DFT results

formula	space group	system	experiment	theory	remark	result
rhombohedral Bi	R-3m	(10-11) surface, 11.3 Å film	Bi (rhombohedral, R-3m): work function = 4.34 eV	PBE	doubtful	vacuum work function 4.28 eV
GeSi3O8	Immm	(010) surface, 9.1 Å film	-	HSE06@PBE	-	electron affinity (EA) 4.36 eV
CoPt	#166	(11$\bar{2}$0) face, 9.3 Å film	-	PBEsol	-	total magnetic moment per atom 1.12 Bohr magnetons per atom
SrCa$_5$	#12	-	-	r2SCAN+SOC	-	near-Fermi-level density of states (DOS, window half-width ≈ 0.4 eV) 1.088 states/eV per atom
ordered In$_{0.5}$Ga$_{0.5}$Sb	#31	-	-	MACE-MPA-0 (machine-learned potential)	-	Hill shear modulus 21.32 GPa; E$_{VRH}$ 55.13 GPa; Poisson's ratio (Voigt–Reuss–Hill average) 0.293; Vickers hardness (empirical model) 3.219 GPa; longitudinal sound velocity v$_l$ (polycrystalline) 3.665 km s⁻¹; shear sound speed (polycrystalline) 1.984 km s⁻¹
Au$_3$Cu$_3$In$_2$Sn	#156	-	-	PBE	-	theoretical density 10.64 g cm⁻³; average distance from each atom to its closest neighbor 2.664 Å; lattice constant a 4.433 Å; lattice parameter c 10.36 Å; mean Cu–neighbor distance (10 nearest neighbors) 2.842 Å
SbTaO$_4$	#7	-	-	PBEsol	doubtful	lattice parameter c 5.466 Å; mean Sb–neighbor distance (3 nearest neighbors) 2.096 Å
ordered Ga$_{0.5}$In$_{0.5}$As$_{0.375}$P$_{0.125}$Sb$_{0.5}$	#156	-	-	PET-OMat-S+D3(BJ) (machine-learned potential)	-	shear sound speed (polycrystalline) 2.190 km s⁻¹; θ$_D$^el 238.5 K